Computed values

As3B4P (space group P63mc) | PBEsol+D3 (remark: doubtful: it includes the strain energy of another functional's geometry) | energy of mixing ΔE_mix (reference states: BP and BAs, both in space group P63mc) 4.519 meV atom⁻¹
AsB2P (space group Pmc21) | r2SCAN+D4 (remark: doubtful: it includes the strain energy of another functional's geometry) | energy of mixing ΔE_mix (reference states: BP and BAs, both in space group P63mc) 7.848 meV atom⁻¹